DFT results

SiO2 (P41212, no. 92), α-cristobalite structure, in tension along [100], other stresses relaxed by r²SCAN => transverse strain along [010] at 38.8% tensile strain 3.5 %, transverse strain along [010] at 39.4% tensile strain 3.1 %, transverse strain along [010] at 40% tensile strain 2.6 %, transverse strain along [010] at 40.6% tensile strain 2.3 %, transverse strain along [010] at 41.2% tensile strain 1.8 %, transverse strain along [010] at 42.5% tensile strain 1.2 %
RuSi (Pm-3m, no. 221), in compression along [110], other stresses relaxed by r²SCAN (remark: run without spin, though a magnetic state lies lower at the highest stress; past the first instability in r2SCAN) => lateral strain normal to both the load axis and [001] at 10% axial compression 5.4 %, lateral strain normal to both the load axis and [001] at 12% axial compression 5.9 %, lateral strain normal to both the load axis and [001] at 12.9% axial compression 6.1 %, lateral strain normal to both the load axis and [001] at 14% axial compression 6.3 %, lateral strain normal to both the load axis and [001] at 16% axial compression 6.7 %
WS2 (P63/mmc, no. 194), 2H polytype, in tension along [2-1-10], other stresses relaxed by r2SCAN+rVV10 => lateral strain normal to both the tensile axis and [0001] at 1% elongation -0.2 %, lateral strain normal to both the tensile axis and [0001] at 2.5% elongation -0.6 %, lateral strain normal to both the tensile axis and [0001] at 5% elongation -1.2 %, lateral strain normal to both the tensile axis and [0001] at 7.5% elongation -1.9 %, lateral strain normal to both the tensile axis and [0001] at 10% elongation -2.7 %, lateral strain normal to both the tensile axis and [0001] at 12.5% elongation -3.6 %
NaCl (Fm-3m, no. 225), in tension along [100], other stresses relaxed by r²SCAN (remark: past the first instability in r2SCAN) => lateral strain normal to both the tensile axis and [010] at 14.4% elongation -1.7 %, lateral strain normal to both the tensile axis and [010] at 15% elongation -1.7 %, lateral strain normal to both the tensile axis and [010] at 15.6% elongation -1.8 %, lateral strain normal to both the tensile axis and [010] at 16.2% elongation -1.8 %, lateral strain normal to both the tensile axis and [010] at 17.5% elongation -2.0 %, lateral strain normal to both the tensile axis and [010] at 20% elongation -2.1 %
TiB2 (P6/mmm), AlB2-type structure, in tension along [2-1-10], other stresses relaxed by r²SCAN => transverse strain along [0001] at 1% tensile strain -0.2 %, transverse strain along [0001] at 2.5% tensile strain -0.5 %, transverse strain along [0001] at 5% tensile strain -0.9 %, transverse strain along [0001] at 7.5% tensile strain -1.3 %, transverse strain along [0001] at 10% tensile strain -1.6 %, transverse strain along [0001] at 12.5% tensile strain -2.0 %
AlN (F-43m), in tension along [111], other stresses relaxed by r²SCAN => lateral strain normal to both the tensile axis and [1-10] at 1% elongation -0.1 %, lateral strain normal to both the tensile axis and [1-10] at 2.5% elongation -0.3 %, lateral strain normal to both the tensile axis and [1-10] at 5% elongation -0.6 %, lateral strain normal to both the tensile axis and [1-10] at 7.5% elongation -0.7 %, lateral strain normal to both the tensile axis and [1-10] at 10% elongation -0.9 %, lateral strain normal to both the tensile axis and [1-10] at 12.5% elongation -0.9 %
SnO2 (P42/mnm, no. 136), rutile-type structure, in tension along [100], other stresses relaxed by r²SCAN (remark: past the first instability in r2SCAN) => transverse strain along [010] at 25% tensile strain -11.0 %, transverse strain along [010] at 27.5% tensile strain -11.6 %, transverse strain along [010] at 30% tensile strain -12.1 %, transverse strain along [010] at 32.5% tensile strain -12.5 %, transverse strain along [010] at 35% tensile strain -12.8 %
RhAl (Pm-3m), in tension along [110], other stresses relaxed by r²SCAN => transverse strain along [001] at 1% tensile strain -0.3 %, transverse strain along [001] at 2.5% tensile strain -0.6 %, transverse strain along [001] at 5% tensile strain -1.1 %, transverse strain along [001] at 7.5% tensile strain -1.5 %